Calculations on HfNb3O8 in C2/m with PET-OMat-S (machine-learned potential) yield a lowest optical phonon frequency at Γ (imaginary shown as negative) of -184.0 1/cm. Calculations on Na₂TaNbO₆ in R3 with PET-OMat-S (machine-learned potential) yield a lowest optical phonon frequency at Γ (imaginary shown as negative) of 132.4 1/cm. With CHGNet 0.3.0 (machine-learned potential), we obtain for WMoO₆ in P4cc (under biaxial strain of -1% in the (100) plane) a lowest optical phonon frequency at Γ (imaginary shown as negative) of -99.51 1/cm. Calculations on InTe in I4/mcm (+2% biaxial strain in the (001) plane) with SevenNet-l3i5 (machine-learned potential) yield a lowest optical phonon frequency at Γ (imaginary shown as negative) of -26.13 1/cm.